{"compound": "the 180° domain wall on (31-40) in wurtzite AlN", "system": "an IDB* with a kink every 3½ cells, whose step moves those kinks, at -1% biaxial strain across the polar axis", "method": "PBEsol", "remark": "not checked against measurements", "wall energy [mJ/m²]": 296, "barrier for the whole wall to move one step [mJ/m²]": 150.2, "change in polarization across the wall [μC/cm²]": 277.3}
{"compound": "180° domain wall on (100) in polar orthorhombic (Pca21) HfO₂", "system": "tetragonal distortion pattern preserved, polar layers aligned, strain perpendicular to the polar axis of 0% along a and +3% along b", "method": "LDA on r2SCAN+rVV10 geometries", "remark": "not checked against measurements", "wall energy [mJ/m²]": 213.2, "barrier for the whole wall to move one step (with oxygen staying in its cation tetrahedron) [mJ/m²]": 135.0}
{"compound": "180° ferroelectric domain wall lying in the (213̄0) plane of wurtzite ZnSe", "system": "IDB* inversion domain boundary, kinks every 2½ unit cells, wall step by motion of these kinks", "method": "LDA on r2SCAN+rVV10 geometries", "remark": "not checked against measurements", "wall energy [mJ/m²]": 177.4, "barrier for the whole wall to move one step [mJ/m²]": 90.9}
{"compound": "180° ferroelectric domain wall lying in the (112̄0) plane of wurtzite Zn₀.₈₃₃Ca₀.₁₆₇O", "system": "armchair inversion domain boundary, single random configuration of 240 sites", "method": "r2SCAN on r2SCAN+rVV10 geometries", "remark": "not checked against measurements", "wall energy [mJ/m²]": 163, "mean barrier for the wall to move one step, held flat [mJ/m²]": 110}
{"compound": "180° ferroelectric domain wall lying in the (112̄0) plane of wurtzite InN", "system": "(11-20) armchair IDB, ε_xx = ε_yy = +2% with z ∥ c", "method": "r2SCAN+rVV10", "remark": "not checked against measurements; one structure has almost no gap", "wall energy [mJ/m²]": 230.8, "barrier for the whole wall to move one step [mJ/m²]": 160.0}
{"compound": "the 180° domain wall on (11-20) in wurtzite Al0.792B0.208N", "system": "the armchair inversion boundary, one random arrangement of 240 sites", "method": "HSE06 on r2SCAN+rVV10 geometries", "remark": "not checked against measurements; a lower form on the path isn't counted", "wall energy [mJ/m²]": 340}
{"compound": "180° ferroelectric domain wall lying in the (101̄0) plane of wurtzite CuBr", "system": "zigzag IDB* between domains of opposite polarity", "method": "r2SCAN", "remark": "not checked against measurements", "wall energy [mJ/m²]": 2.2, "barrier for the whole wall to move one step [mJ/m²]": 83.2, "change in polarization across the wall [μC/cm²]": 59.3}
{"compound": "180° ferroelectric domain wall lying in the (112̄0) plane of wurtzite GaP", "system": "armchair inversion domain boundary", "method": "r2SCAN", "remark": "not checked against measurements", "wall energy [mJ/m²]": 293.7, "barrier for the whole wall to move one step [mJ/m²]": 297.7, "change in polarization across the wall [μC/cm²]": 188.0}